First-principles data

formula & symmetry & case & theory & result \\
\hline
IrIn & C2/m, monoclinic & (100) surface, thickness t = 12.0 Å & LDA & electronic density of states near the Fermi level (within about 0.2 eV) 0.646 states/eV per atom \\
Nb$_2$RuTe$_4$ & C2/m, monoclinic & - & HSE06 & calculated VBM–CBM gap 0.00 eV \\